Computed values

B substituting for one Si atom at a depth of 4.2 Å in Si-terminated RhSi(011) (MnP structure) (axes b < a < c) was studied in rev-vdW-DF2 (remark: this method missed its lab check on pure metals), where its reaction energy of B-for-Si substitution by BH3 gas, with 3/2 H2(g) and solid Si as by-products equals 0.79 eV.